DFT results

Crystal; Space group; System; Functional; Density of states within about 0.2 eV of the Fermi energy [states/eV per atom]
GaNi2As; Pmc21; (010) face, thickness t = 5.7 Å; GGA-PBEsol; 0.588